Within GGA-PBEsol, HfZr2V2N5 (space group R-3m) (+4.5% biaxial strain in the (11-20) plane, other dimensions held) is found to have a near-Fermi-level density of states (DOS, window half-width ≈ 0.2 eV) of 0.573 states/eV per atom, an elastic strain energy of 77.00 meV per atom and a mean in-plane normal stress in the tension-positive convention of 23.90 GPa. Within GFN1-xTB (tight binding), a freestanding sheet of W3S5Se is found to have an effective mass of electrons of 0.41 m₀. Within AM05, vanadium dioxide(R) is found to have a near-Fermi-level density of states (DOS, window half-width ≈ 0.2 eV) of 0.509 states/eV per atom, a spin polarization near the Fermi level of 80.17 % and a maximum site-projected spin moment of 0.779 μB. Li2SrSnS4 (space group I-42m) (under 3 GPa) was studied in PBE+D3 (remark: doubtful), where its effective mass of electrons equals 0.86 m₀. ruthenium metal was studied in GGA-PBE, where its θD^el equals 554.0 K. Measurements on it find a Debye temperature of 600 K (hexagonal, approximate). Within GGA-PBE, HgBiO2 (space group P4mm) (under 4 GPa) is found to have a relative volume change of -12.71 %. ordered Ge0.9Si0.1 (space group R3m) was studied in GFN1-xTB (tight binding) (remark: without LO-TO splitting), where its top zone-centre optical mode equals 312 cm-1. Pb6S5Se (space group P-3m1) (+1.5% biaxial strain in the (0001) plane) was studied in revPBE, where its effective mass of electrons equals 0.17 m₀.